{"formula": "K2CrOsO6", "sg": "Fm-3m, cubic", "xc": "r²SCAN", "maximum atomic magnetic moment μ_max [Bohr magnetons]": 2.10, "saturation magnetisation μ_0M_s [T]": 0.20, "abs(P(EF)) [%]": 100, "energy by which FM order is favored over the best competing order [meV per magnetic atom]": 81}